Simulation summary

r2SCAN predicts that As on the Mg site (As_Mg) in B1 MgO (1 in 27) has a substitution energy of 9.04 eV.
PBEsol gives SrMg5 (space group P4/mmm) (remark: doubtful) a density of states within about 0.4 eV of the Fermi level of 0.469 states/eV per atom.
r2SCAN+rVV10 predicts that hexagonal Co1 In1 (space group P6/mmm) has a net magnetic moment of 0.81 μB/atom.
HSE06 gives a (001) slab of monoclinic Ca8 In2 Pt1 (space group C2/m) (13.5 Å film) a density of states within about 0.2 eV of the Fermi level of 0.743 states/eV per atom.
optB88-vdW gives Ca on the Pd site (Ca_Pd) in cubic Pd1 Se2 (space group Pa-3) (1 in 16) a substitution energy of -2.73 eV.
HISS gives a (010) slab of monoclinic Al1 Cu1 S1 Se1 (space group Cc) (11.5 Å film) a computed band gap of 3.28 eV.
WC predicts that monoclinic Al2 In1 P3 (space group Cc) has a hole mass (harmonic mean over directions) of 0.295 m_e.
r2SCAN gives Pb substituting for In in SrAu2In (space group R-3m) (1 in 8) a substitution energy of 0.53 eV.